Calculations on rock-salt neptunium antimonide with PBEsol+D3(BJ)-ATM (remark: doubtful: it includes the strain energy of another functional's geometry) yield a ΔH_f of 0.3 eV atom⁻¹.
With DFT-r2SCAN, we obtain for Pd₄NiCuSn₂ (Pmmm, No. 47) a ΔH_f of -0.3 eV atom⁻¹.
With DFT-PBEsol, we obtain for DyAgPb (P6₃mc, No. 186) a ΔH_f of -0.5 eV atom⁻¹.
With vdW-DF-C09, we obtain for Mg₄Au₃In (R3̄m, No. 166) (remark: doubtful: it includes the strain energy of another functional's geometry) a ΔH_f of -0.5 eV atom⁻¹.